Calculated properties

Ba₂CuO₆Os in I4/mmm, (301) surface
functional: DFT-r2SCAN
surface formation energy: 0.7 J/m2

Th3Ni2B2C3 in I4/mmm, (001) surface, no spin
functional: DFT-r2SCAN
surface formation energy: 1.3 J/m2

As₂MgNi₄ in P4₂/mnm, (111) surface, no spin
functional: DFT-r2SCAN
surface formation energy: 1.2 J/m2

L12 Co₃Ta, (110) surface
functional: DFT-r2SCAN
surface formation energy: 2.9 J/m2

perovskite O₃RhTb, (101) surface
functional: r2SCAN+U
remark: may be polar
surface formation energy: 2.0 J/m2

calcium-ferrite-type CaGa₂O₄ in Pnma, (001) surface
functional: DFT-r2SCAN
surface formation energy: 1.3 J/m2

AlLa₃S₆ in Cmc2₁, (021) surface
functional: DFT-r2SCAN
surface formation energy: 0.6 J/m2

FeMn₂O₆Ta in R3, (101̄4) surface
functional: r2SCAN+U
surface formation energy: 1.2 J/m2

MgCuAs in P4/nmm, (111) surface
functional: DFT-r2SCAN
surface formation energy: 0.6 J/m2

Ba₂Fe₃O₈Y in P4/mmm, (102) surface
functional: DFT-r2SCAN
remark: may be polar
surface formation energy: 1.1 J/m2

AlCoCsF₆ in Imma, (011) surface
functional: DFT-r2SCAN
surface formation energy: 0.6 J/m2

P2O3F4 in Cmcm, (112) surface
functional: r2SCAN+rVV10
surface formation energy: 0.1 J/m2

ordered Hf₀.₅Ti₀.₅Ru in P4/mmm, (110) surface
functional: DFT-r2SCAN
surface formation energy: 2.6 J/m2

Hf₂N₃Y₂ in R3̄m, (0001) surface
functional: DFT-r2SCAN
surface formation energy: 1.6 J/m2

elpasolite BiF₆NaRb₂, (111) surface
functional: DFT-r2SCAN
surface formation energy: 0.4 J/m2

Al₂B₂CoMn₂ in Cmmm, (061) surface
functional: DFT-r2SCAN
surface formation energy: 2.0 J/m2